| compound | space group | case | functional | areal density of broken bonds [per nm²] | longitudinal stiffness coefficient C_nnnn along the plane normal n [GPa] |
|---|---|---|---|---|---|
| Ni3Si | Pm-3m | cleavage on the (100) plane, L12 structure, cut between atomic planes 1.73 Å apart, with Ni and Si outermost on one side and Ni on the other | DFT (r2SCAN) | 66.7 | 360 |
| CoO2Pt | R-3m, No. 166 | mode I cleavage on (0001), delafossite, cleaved across a 2.00 Å interlayer gap, exposing O on one face and Pt on the opposite face | DFT (r2SCAN) | 14.5 | 707 |
| OSr | Fm-3m, No. 225 | mode I cleavage on (210), cleaved between atomic layers 1.15 Å apart, each surface terminated by both Sr and O | DFT (r2SCAN) | 20.2 | 176 |
| AsB | F-43m, No. 216 | mode I cleavage on (111), cleaved between atomic layers 2.07 Å apart, one surface B-terminated and the other As-terminated | DFT (r2SCAN) | 10.1 | 348 |